Calculated properties

ordered Mg0.5Zn0.5Se (Cm, monoclinic) (+1.2% axial strain in the [001] direction) was studied in GGA-PBE, where its electron band mass equals 0.14 m₀.

Within vdW-DF, PbF2 (Fm-3m, cubic) (+1.2% (001) biaxial strain) is found to have an electron band mass of 0.66 m₀.

Within GGA-PBE, tetragonal perovskite TiBaO3 (-4.5% uniaxial deformation along [001], cell otherwise fixed) is found to have an electron band mass of 0.61 m₀. Experimentally, TiBaO3 (P4mm) has an electron mass of 6.5 m_e (n-type).

Within GGA-PBEsol, AlSc2Ga3PN5 (P3, trigonal) is found to have an electron band mass of 0.44 m₀.

Within optB88-vdW, ordered Ba0.5Ca0.5TiO3 (Fm-3m, cubic) ((111) in-plane biaxial strain of +1.5%, no out-of-plane cell relaxation) (remark: doubtful: the result may have an error that comes from the set-up or the analysis) is found to have an electron band mass of 0.59 m₀.

Within GGA-PBE, Li2TaNbO6 (C2) (+1.5% biaxial strain in the (001) plane) (remark: doubtful) is found to have an electron band mass of 3.44 m₀.

ordered ScIn0.5Al0.5O3 (R3, rhombohedral) was studied in DFT-LDA, where its electron band mass equals 0.51 m₀.

ordered RbTa0.5Nb0.5O3 (P4/mmm, tetragonal) was studied in WC (remark: doubtful), where its electron band mass equals 0.40 m₀.

Within optB86b-vdW, AlBAs2 (Pmm2, orthorhombic) is found to have an electron band mass of 0.41 m₀.

MgSiAs2O8 (Amm2, orthorhombic) (+2% axial strain in the [010] direction) was studied in mBJ, where its electron band mass equals 0.50 m₀.

Within r²SCAN+rVV10, Ta2PtP3F3 (Cm, monoclinic) is found to have an electron band mass of 0.54 m₀.

Bi4CdTe7 (P-3m1, trigonal) was studied in revPBE (remark: doubtful), where its electron band mass equals 0.10 m₀.

Within DFT-LDA, CdCl2-type NiCl2 (remark: doubtful) is found to have an electron band mass of 1.07 m₀.

K3Ta2NbO9 (P4/mmm) (+2.25% shear strain between [100] and [001]) was studied in GGA-PBE, where its electron band mass equals 0.39 m₀.

Within LAK, Ba2ZrTiO6 (Pmm2) (+0.75% uniaxial strain along [001]) is found to have an electron band mass of 2.27 m₀.

CsLaMoO5 (P4/nmm) was studied in GGA-PBEsol (remark: doubtful), where its electron band mass equals 8.46 m₀.